Calculated properties

atomic sulfur on the bare Rh(111) surface, coverage of 1.01 nm⁻² by r²SCAN+rVV10 → shortest bond from adsorbate S to surface Rh 2.23 Å